GaCl3 adsorbed on α-cristobalite SiO2(101) with 4.9 × 10¹⁴ single silanols per cm² (molecularly adsorbed at 0.61 per nm²) was studied in r2SCAN+rVV10, where its deformation energy of the surface equals 0.30 eV, its adsorbate strain energy (distortion/interaction analysis) equals 0.29 eV, its interaction energy between the distorted adsorbate and distorted surface equals -1.89 eV, its nonlocal correlation contribution to the adsorption energy (dispersion) equals -0.24 eV, its ΔE_ZPE on adsorption equals 0.02 eV and its ω_max of the adsorbate (harmonic) equals 435 cm^-1.
the gas-phase reaction RuO4 + SiH3NHSiH3 → RuO3(N(SiH3)2)(OH) (second reactant: a molecular model of an imide bridge; surface modeled: silicon nitride) was studied in ωB97X-V (remark: a species has a lower, rearranged form), where its product H-N distance for the bond that was broken equals 4.03 Å, its Mayer bond order between the formerly bonded H and N atoms in the product equals 0.00, its interatomic distance R(Ru-N) of the newly created bond in the product equals 1.94 Å, its Ru-N Mayer BO (bond formed, product) equals 0.91, its interatomic distance R(H-O) of the newly created bond in the product equals 0.97 Å and its H-O Mayer BO (bond formed, product) equals 0.95.